Calculated properties

- MgRu2Al3, (110) film, about 9 Å thick (on the ordered crystal's own axes), with In for the outermost Al: GGA-PBEsol computed electronic band gap 0.00 eV
- ScBi$_{2}$AlO$_{6}$ (P2$_{1}$/c), (010) slab, 11.2 Å film: HISS computed electronic band gap 3.70 eV
- ordered Cs$_{0.6}$Rb$_{0.4}$I, (100)-oriented film, about 8 Å thick ({211} on the underlying cubic axes), with Tl for the outermost Cs: sX-LDA computed electronic band gap 2.54 eV
- Hf$_{2}$NbSe$_{3}$Te$_{3}$ (P1): HSE06+D3(BJ) computed electronic band gap 0.00 eV
- chalcopyrite AgGaS$_{2}$ (I-42d), (110) slab, 16.0 Å film: HSE06@PBE computed electronic band gap 2.59 eV; vs experiment: bulk AgGaS2 (chalcopyrite, I-42d): band gap = 2.73 eV (300 K)
- Ba2Pt6AlP (R-3m): OFR2 computed electronic band gap 0.00 eV
- Mg$_{2}$Pt$_{3}$Si (R-3m): optB88-vdW computed electronic band gap 0.00 eV
- Sn$_{2}$PtSe$_{6}$ (P-31m), free-standing 2D crystal, 2 layers: HSEsol computed electronic band gap 1.89 eV